Computed values

## gas-phase dissociative ionization e⁻ + Ir(Me-amd)(cod) → Ir(Me-amd)⁺ + cod + 2 e⁻, Me-amd: N,N'-dimethylacetamidinato, cod: 1,5-cyclooctadiene
PBE0-D3(BJ)//ωB97X-D3(BJ) results
remark: not checked against measurements
Eth (thermochemical, 0 K): 11.04 eV

## gas-phase dissociative ionization e⁻ + InCl3(PMe3) → InCl3⁺ + PMe3 + 2 e⁻
r2SCAN-D4//ωB97X-D3(BJ) results
remark: not checked against measurements
Eth (thermochemical, 0 K): 12.32 eV

## dissociative electron capture by gaseous IrH₃ to give IrH₂⁻ and atomic hydrogen
CCSD(T)//ωB97X-D3(BJ) results
remark: not checked against measurements; a ground state's spin is unsure
Eth (thermochemical, 0 K): 2.15 eV

## gas-phase DEA pathway from YO(OH) to the fragment anion OH⁻ and its neutral counterpart YO
ωB97M-V//ωB97X-D3(BJ) results
remark: not checked against measurements
Eth (thermochemical, 0 K): 2.96 eV

## the gas-phase ion-pair formation e⁻ + NiBr → Ni⁺ + Br⁻ + e⁻
PBE0-D3(BJ)//ωB97X-D3(BJ) results
remark: not checked against measurements
Eth (thermochemical, 0 K): 7.87 eV

## electron-impact fragmentation of RuF₄ gas into the cation RuF₃⁺ and the atomic anion F⁻
B2GP-PLYP-D3(BJ)//ωB97X-D3(BJ) results
remark: not checked against measurements; a ground state's spin is unsure
Eth (thermochemical, 0 K): 10.68 eV

## gas-phase dissociative electron attachment e⁻ + SiF3(OiPr) → SiF2(OiPr) + F⁻
B2GP-PLYP-D3(BJ)//ωB97X-D3(BJ) results
remark: not checked against measurements
Eth (thermochemical, 0 K): 3.63 eV

## the gas-phase dissociative electron attachment e⁻ + IrCp(C2Me2) → Ir(C2Me2) + Cp⁻, C2Me2: 2-butyne
r2SCAN-D4//ωB97X-D3(BJ) results
remark: not checked against measurements
Eth (thermochemical, 0 K): 3.02 eV

## gas-phase electron-impact dissociative ionization e + SiF₃(OH) → SiF₂(OH)⁺ + F + 2e
ωB97M-V//ωB97X-D3(BJ) results
remark: not checked against measurements
Eth (thermochemical, 0 K): 15.15 eV

## gas-phase dissociative ionization e⁻ + HfCl3(OPh) → HfCl2(OPh)⁺ + Cl + 2 e⁻
B2GP-PLYP-D3(BJ)//ωB97X-D3(BJ) results
remark: not checked against measurements
Eth (thermochemical, 0 K): 12.40 eV

## appearance of Cl⁺ from gaseous BCl₂Br under electron impact (co-products: BClBr + 2 e⁻)
r2SCAN-D4//ωB97X-D3(BJ) results
remark: not checked against measurements
Eth (thermochemical, 0 K): 17.94 eV

## the gas-phase dissociative electron attachment e⁻ + CuEt → Cu + C2H5⁻
PBE0-D3(BJ)//ωB97X-D3(BJ) results
remark: not checked against measurements
Eth (thermochemical, 0 K): 2.44 eV

## dissociative electron capture by gaseous RuO₃F₂ to give RuO₃F⁻ and atomic fluorine
CCSD(T)//ωB97X-D3(BJ) results
remark: not checked against measurements; some of this molecule's thresholds have a large triples correction
Eth (thermochemical, 0 K): -1.59 eV

## gas-phase dissociative ionization e⁻ + pyrrolidine → NC4H8⁺ (rearranged) + H + 2 e⁻
ωB97M-V//ωB97X-D3(BJ) results
Eth (thermochemical, 0 K): 9.02 eV

## the gas-phase dissociative electron attachment e⁻ + MgFCl → MgF + Cl⁻
CCSD(T)//ωB97X-D3(BJ) results
remark: not checked against measurements
Eth (thermochemical, 0 K): 1.21 eV

## gas-phase DEA reaction AlCl₂(NiPr₂) + e⁻ → AlCl(NiPr₂) + Cl⁻
ωB97M-V//ωB97X-D3(BJ) results
remark: not checked against measurements
Eth (thermochemical, 0 K): 1.62 eV